First-principles data

Q: What does r2SCAN give for SrAg8Ga4 [No. 139]?
A: The average volume per atom is 19.1 A^3/atom.

Task: estimate the r2SCAN result for MnAl5 [No. 167] (no spin).
Answer: average volume per atom 14.1 A^3/atom

Q: What does r2SCAN give for Ag2MnSiSe4 [Pmn21]?
A: The largest atomic magnetic moment is 4.29 Bohr magnetons, the saturation magnetisation μ_0M_s is 0.00 T and the min(E_non-FM) − E_FM is -5 meV per magnetic atom.

Q: What does r²SCAN+rVV10 give for antifluorite Li2S [Fm-3m]?
A: The calculated band-gap energy is 3.81 eV.

Task: estimate the r²SCAN+rVV10 result for Bi2Po3 [No. 166].
Answer: K_0 35 GPa

Task: estimate the HSE06 result for Li2SrSiS4 [I-42m].
Answer: calculated minimum direct band gap 3.78 eV
Measurements on it find a band gap of 3.94 eV (tetragonal).

Task: estimate the r2SCAN result for LaRh3B2 [No. 191].
Answer: heat of formation -0.72 eV atom⁻¹

Q: What does r²SCAN+U give for CoFe3(PO4)4 [No. 6]?
A: The heat of formation is -2.12 eV atom⁻¹.

Q: What does diffusion Monte Carlo on cohesion (with LDA's fixed nodes, against r²SCAN) give for Al2Si2O7 [No. 15]?
A: The DMC correction to E_coh is 0.01 eV atom⁻¹.

Q: What does spin-polarised G0W0 from HSE06 give for In2V2O7 [No. 227] (start: HSE06)?
A: The separation between the conduction band edge and the lowest unoccupied d level in G₀W₀ starting from HSE06 is 0.27 eV.

Task: estimate the r2SCAN result for the (10-11) surface of LiMnO4·3H2O [No. 186] (no spin) (remark: may be polar).
Answer: specific surface energy 0.29 J/m²

Task: estimate the r2SCAN result for ordered Mg0.25Zn0.75O [No. 8].
Answer: clamped-ion permittivity ε_∞ computed with the r2SCAN functional 3.82

Task: estimate the r2SCAN result for the (110) surface of Fe4Pt [No. 139].
Answer: specific surface energy 2.21 J/m²

Task: estimate the r2SCAN result for CsLi2(OH)3 [Cmcm].
Answer: crystal density 3.13 g/cm3, energy relative to competing phases 8 meV per atom and cohesive energy per atom 3.73 eV atom⁻¹

Task: estimate the r²SCAN+rVV10 result for AgIn3P2Te2 [No. 115].
Answer: K_0 56 GPa

Task: estimate the r²SCAN+rVV10 result for ThAsTe [No. 129].
Answer: net magnetic moment μ 0.00 Bohr magnetons per atom